First-principles data

## thermal ALD of Ru on Ru(0001) from Ru(cymene)(chd), then CH3CH2I, then H2, doses: 10 Pa for 2 s then 100 Pa for 10 s then 100 Pa for 10 s, with 5 s purges, chd: 1,3-cyclohexadiene, cymene: p-cymene
a mean-field microkinetic model on rev-vdW-DF2 (worse than guessing on published processes) results
remark: this model missed its lab check; the model has no sink for the precursor's carbon, so any that stays limits growth; no growth of Ru, with solid C favoured; that may be false, as this functional puts deposition too far uphill; not yet steady
net number of Ru atoms deposited per unit area per cycle at 100 °C: 0.042 atoms/nm²